First-principles data

In3Al2GaSb6 [P31m], -0.75% biaxial strain in the (0001) plane
functional: DFT-HSE06
computed band gap: 0.81 eV

Cu4Ni2PtRh [Fmm2]
functional: r²SCAN-L
net magnetic moment: 0.22 μB per atom